First-principles data

InAlP2 (Pmmn) / hybrid DFT (HSE06) / density of states within about 0.2 eV of the Fermi level: 0.313 states/eV per atom
SnNbY (P4/nmm, No. 129) / OFR2 / density of states within about 0.2 eV of the Fermi level: 1.080 states/eV per atom
ZnPdLaGe2 (I-4m2, No. 119), +1% biaxial strain in the (110) plane / BEEF-vdW / density of states within about 0.2 eV of the Fermi level: 0.278 states/eV per atom / energy relative to the unstrained cell: 1.695 meV/atom / mean in-plane stress, positive in tension: 1.392 GPa
Au2MgCaSi (I-4m2, No. 119), on the lattice of CaMgAu2Al / HSEsol / density of states within about 0.2 eV of the Fermi level: 0.447 states/eV per atom
SnCu2La2 (Immm, No. 71) / DFT (r2SCAN) / density of states within about 0.2 eV of the Fermi level: 0.699 states/eV per atom / Drude plasma energy (mean over directions): 3.207 eV / resistivity times mean free path, ρλ (mean over directions): 20.52 10⁻¹⁶ Ω m²
AlCu4Sc (F-43m, No. 216) / DFT (r2SCAN) / density of states within about 0.2 eV of the Fermi level: 0.146 states/eV per atom / Drude plasma energy (mean over directions): 1.772 eV / resistivity times mean free path, ρλ (mean over directions): 71.80 10⁻¹⁶ Ω m²
Ge3SSe5 (P3m1, No. 156) / rVV10 / density of states within about 0.2 eV of the Fermi level: 0.342 states/eV per atom
WV4C5 (P-6m2), on the lattice of WMo4C5 / DFT (PBEsol) / density of states within about 0.2 eV of the Fermi level: 0.745 states/eV per atom / spin polarisation near the Fermi level: -16.16 % / largest spin moment on one atom: 0.544 μB